DFT results

crystal  symmetry  system  theory  workfunction [eV]
monoclinic ScHf2Zn9(100)  C2/m  4.2 Å thick film  HSE06  4.10